Simulation summary

hexagonal FeInO3(10-11), terminated by a half layer of In over 2 O / r2SCAN+U / moment within spheres of topmost atoms (Fe) 3.67 μB
Cu3(AsF6)F6(211) (#229), terminated by a half layer of Cu over F / r2SCAN / moment within spheres of topmost atoms (Cu) 0.65 μB
Mn3Au11(20-1) (#12), terminated by a half layer of Au over Au, Au, Au and Mn / r2SCAN / moment within spheres of topmost atoms (Mn) 4.34 μB
Heusler Zr2TiAl(110), terminated by Zr2TiAl over Zr2TiAl / r2SCAN / moment within spheres of topmost atoms (Ti) 1.60 μB